compound	symmetry	case	method	mean density of states in a window of roughly ±0.4 eV centred on EF [states/eV per atom]
TaTi3Se6Te2	P-6m2	at the lattice parameters of TaMo3Se6Te2	rev-vdW-DF2	0.594